First-principles data

1. S1 Sc8 Se5 in Immm: MACE-MPA-0 (machine-learned potential) formation energy -1.36 eV per atom
2. Ag3 Ge1 Te4 in Pmn21: PET-OMAD-S (machine-learned potential) formation energy 0.01 eV per atom